Within DFT (r2SCAN), DyCu2Ge2 [I4/mmm] is found to have a field gradient Vzz (Cu) of -0.89 ×10²¹ V/m², a field gradient's asymmetry (Cu) of 0.00, a quadrupole coupling size (Cu) of 4.73 MHz, a highest NQR line (Cu) of 2.36 MHz, a field gradient Vzz (Ge) of 5.61 ×10²¹ V/m² and a field gradient's asymmetry (Ge) of 0.00.
AgNi2CoF8 [Cmmm] was studied in r2SCAN+U, where its field gradient Vzz (Co) equals -10.7 ×10²¹ V/m², its field gradient's asymmetry (Co) equals 0.05, its quadrupole coupling size (Co) equals 108 MHz and its highest NQR line (Co) equals 23.2 MHz.
BaCo(PO4)F [P212121] was studied in r2SCAN+U, where its field gradient Vzz (Ba) equals -8.22 ×10²¹ V/m², its field gradient's asymmetry (Ba) equals 0.71, its quadrupole coupling size (Ba) equals 46.9 MHz, its highest NQR line (Ba) equals 25.4 MHz, its field gradient Vzz (Co) equals -8.57 ×10²¹ V/m² and its field gradient's asymmetry (Co) equals 0.66.
C26H40FeN2O2 [P-1] was studied in r2SCAN+rVV10, where its field gradient Vzz (O) equals -14.8 ×10²¹ V/m², its field gradient's asymmetry (O) equals 0.29, its quadrupole coupling size (O) equals 9.13 MHz and its highest NQR line (O) equals 2.70 MHz.
Within DFT (r2SCAN), YMgCo [Cmcm] is found to have a field gradient Vzz (Co) of -3.66 ×10²¹ V/m², a field gradient's asymmetry (Co) of 0.80, a quadrupole coupling size (Co) of 37.2 MHz and a highest NQR line (Co) of 7.42 MHz.
Within DFT (r2SCAN), Ba12Pd5O2 [C2/m] is found to have a field gradient Vzz (O) of -0.34 ×10²¹ V/m², a field gradient's asymmetry (O) of 0.93, a quadrupole coupling size (O) of 0.211 MHz and a highest NQR line (O) of 0.056 MHz.
Within DFT (r2SCAN), K3Sn(CO3)(PO4) [P21/m] is found to have a field gradient Vzz (Sn) of -23.5 ×10²¹ V/m², a field gradient's asymmetry (Sn) of 0.08, a field gradient Vzz (C) of 2.92 ×10²¹ V/m², a field gradient's asymmetry (C) of 0.38, a field gradient Vzz (P) of -2.28 ×10²¹ V/m² and a field gradient's asymmetry (P) of 0.71.
SrPtAsO6 [P312] was studied in DFT (r2SCAN), where its field gradient Vzz (Sr) equals -7.72 ×10²¹ V/m², its field gradient's asymmetry (Sr) equals 0.00, its quadrupole coupling size (Sr) equals 57.0 MHz, its highest NQR line (Sr) equals 9.49 MHz, its field gradient Vzz (As) equals 2.82 ×10²¹ V/m² and its field gradient's asymmetry (As) equals 0.00.
Within DFT (r2SCAN), Zr3RhIrAuZn3 [P-6] is found to have a field gradient Vzz (Zn) of 3.12 ×10²¹ V/m², a field gradient's asymmetry (Zn) of 0.73, a quadrupole coupling size (Zn) of 9.20 MHz and a highest NQR line (Zn) of 2.54 MHz.
Sr4P2O [P21/m] was studied in r2SCAN+rVV10, where its field gradient Vzz (O) equals 1.04 ×10²¹ V/m², its field gradient's asymmetry (O) equals 0.56, its quadrupole coupling size (O) equals 0.646 MHz and its highest NQR line (O) equals 0.184 MHz.
Within DFT (r2SCAN), CuGa5 [Cmmm] is found to have a field gradient Vzz (Cu) of 1.28 ×10²¹ V/m², a field gradient's asymmetry (Cu) of 0.76, a quadrupole coupling size (Cu) of 6.83 MHz and a highest NQR line (Cu) of 3.73 MHz.
Within DFT (r2SCAN), AcAg2InF8 [P2/m] is found to have a field gradient Vzz (Ac) of 20.9 ×10²¹ V/m² and a field gradient's asymmetry (Ac) of 0.23.
Within r2SCAN+rVV10, RbCaYBr6 [P-31c] is found to have a field gradient Vzz (Rb) of -0.114 ×10²¹ V/m², a field gradient's asymmetry (Rb) of 0.00, a quadrupole coupling size (Rb) of 0.367 MHz, a highest NQR line (Rb) of 0.183 MHz, a field gradient Vzz (Ca) of 0.077 ×10²¹ V/m² and a field gradient's asymmetry (Ca) of 0.00.
SrNiCuIn [R3m] was studied in DFT (r2SCAN), where its field gradient Vzz (Sr) equals -7.02 ×10²¹ V/m², its field gradient's asymmetry (Sr) equals 0.00, its quadrupole coupling size (Sr) equals 51.8 MHz, its highest NQR line (Sr) equals 8.63 MHz, its field gradient Vzz (Ni) equals 4.01 ×10²¹ V/m² and its field gradient's asymmetry (Ni) equals 0.00.
Within DFT (r2SCAN), CsTlBeF4 [P21/m] is found to have a field gradient Vzz (Be) of 0.125 ×10²¹ V/m², a field gradient's asymmetry (Be) of 0.05, a quadrupole coupling size (Be) of 0.160 MHz and a highest NQR line (Be) of 0.080 MHz.
Zr2Ti2GeSi [P4mm] was studied in DFT (r2SCAN), where its field gradient Vzz (Ti) equals -1.43 ×10²¹ V/m², its field gradient's asymmetry (Ti) equals 0.18, its quadrupole coupling size (Ti) equals 8.53 MHz, its highest NQR line (Ti) equals 1.82 MHz, its field gradient Vzz (Ge) equals -0.75 ×10²¹ V/m² and its field gradient's asymmetry (Ge) equals 0.00.
PdAgSn [P4/nmm] was studied in DFT (r2SCAN), where its field gradient Vzz (Sn) equals -7.60 ×10²¹ V/m² and its field gradient's asymmetry (Sn) equals 0.00.
Within DFT (r2SCAN), GdMgCuAs2 [P3m1] is found to have a field gradient Vzz (Gd) of 0.91 ×10²¹ V/m², a field gradient's asymmetry (Gd) of 0.09, a quadrupole coupling size (Gd) of 27.8 MHz, a highest NQR line (Gd) of 13.9 MHz, a field gradient Vzz (Mg) of -0.39 ×10²¹ V/m² and a field gradient's asymmetry (Mg) of 0.00.
barium zirconium selenide [C2221] was studied in r2SCAN+rVV10, where its field gradient Vzz (Ba) equals 5.02 ×10²¹ V/m², its field gradient's asymmetry (Ba) equals 0.02, its quadrupole coupling size (Ba) equals 28.6 MHz, its highest NQR line (Ba) equals 14.3 MHz, its field gradient Vzz (Zr) equals -5.90 ×10²¹ V/m² and its field gradient's asymmetry (Zr) equals 0.15.
Zr2CoCuSn2 [P3m1] was studied in DFT (r2SCAN), where its field gradient Vzz (Co) equals 0.50 ×10²¹ V/m², its field gradient's asymmetry (Co) equals 0.46, its quadrupole coupling size (Co) equals 5.10 MHz, its highest NQR line (Co) equals 1.07 MHz, its field gradient Vzz (Cu) equals 0.68 ×10²¹ V/m² and its field gradient's asymmetry (Cu) equals 0.01.
Sr2Au3As [Fmmm] was studied in DFT (r2SCAN), where its field gradient Vzz (As) equals -12.9 ×10²¹ V/m², its field gradient's asymmetry (As) equals 0.05, its quadrupole coupling size (As) equals 96.8 MHz and its highest NQR line (As) equals 48.4 MHz.
Within DFT (r2SCAN), Sc3Te [Pnma] is found to have a field gradient Vzz (Te) of -7.53 ×10²¹ V/m² and a field gradient's asymmetry (Te) of 0.13.
Within r2SCAN+rVV10, BiGeTe3 [P-31m] is found to have a field gradient Vzz (Bi) of 7.87 ×10²¹ V/m², a field gradient's asymmetry (Bi) of 0.00, a quadrupole coupling size (Bi) of 80.3 MHz, a highest NQR line (Bi) of 13.4 MHz, a field gradient Vzz (Ge) of -4.38 ×10²¹ V/m² and a field gradient's asymmetry (Ge) of 0.00.
Within DFT (r2SCAN), La3PdGe3 [C2/m] is found to have a field gradient Vzz (Pd) of 16.6 ×10²¹ V/m², a field gradient's asymmetry (Pd) of 0.10, a quadrupole coupling size (Pd) of 265 MHz and a highest NQR line (Pd) of 79.3 MHz.
Cs4Mn3SnBr12 [Im-3m] was studied in r2SCAN+U+rVV10, where its field gradient Vzz (Cs) equals 1.66 ×10²¹ V/m², its field gradient's asymmetry (Cs) equals 0.00, its quadrupole coupling size (Cs) equals 0.138 MHz, its highest NQR line (Cs) equals 0.030 MHz, its field gradient Vzz (Mn) equals -2.22 ×10²¹ V/m² and its field gradient's asymmetry (Mn) equals 0.00.
Nb3AsN [Cmcm] was studied in DFT (r2SCAN), where its field gradient Vzz (As) equals -3.86 ×10²¹ V/m², its field gradient's asymmetry (As) equals 0.51, its quadrupole coupling size (As) equals 29.0 MHz, its highest NQR line (As) equals 15.1 MHz, its field gradient Vzz (N) equals -1.92 ×10²¹ V/m² and its field gradient's asymmetry (N) equals 0.04.
Within r2SCAN+rVV10, Na2AgYCl6 [R3] is found to have a field gradient Vzz (Ag) of 1.59 ×10²¹ V/m², a field gradient's asymmetry (Ag) of 0.00, a field gradient Vzz (Y) of 0.20 ×10²¹ V/m² and a field gradient's asymmetry (Y) of 0.00.
Fe2Co3Al [Cmmm] was studied in DFT (r2SCAN), where its field gradient Vzz (Fe) equals -0.67 ×10²¹ V/m², its field gradient's asymmetry (Fe) equals 0.90, its field gradient Vzz (Al) equals -0.56 ×10²¹ V/m², its field gradient's asymmetry (Al) equals 0.55, its quadrupole coupling size (Al) equals 1.97 MHz and its highest NQR line (Al) equals 0.562 MHz.
Within r2SCAN+rVV10, Fr2CoSe2 [Ibam] is found to have a field gradient Vzz (Fr) of -11.7 ×10²¹ V/m², a field gradient's asymmetry (Fr) of 0.34, a field gradient Vzz (Co) of -2.29 ×10²¹ V/m², a field gradient's asymmetry (Co) of 0.53, a quadrupole coupling size (Co) of 23.3 MHz and a highest NQR line (Co) of 4.84 MHz.
CsTlCu2Se2 [Cmcm] was studied in r2SCAN+rVV10, where its field gradient Vzz (Cs) equals 5.62 ×10²¹ V/m², its field gradient's asymmetry (Cs) equals 0.83, its quadrupole coupling size (Cs) equals 0.466 MHz, its highest NQR line (Cs) equals 0.093 MHz, its field gradient Vzz (Tl) equals 8.62 ×10²¹ V/m² and its field gradient's asymmetry (Tl) equals 0.81.
Within DFT (r2SCAN), Sr4Pd3In [Pmm2] is found to have a field gradient Vzz (In) of 8.73 ×10²¹ V/m², a field gradient's asymmetry (In) of 0.24, a quadrupole coupling size (In) of 163 MHz and a highest NQR line (In) of 27.0 MHz.
PbCdAs2O7 [P-1] was studied in DFT (r2SCAN), where its field gradient Vzz (Pb) equals -9.52 ×10²¹ V/m², its field gradient's asymmetry (Pb) equals 0.66, its field gradient Vzz (Cd) equals 7.68 ×10²¹ V/m² and its field gradient's asymmetry (Cd) equals 0.42.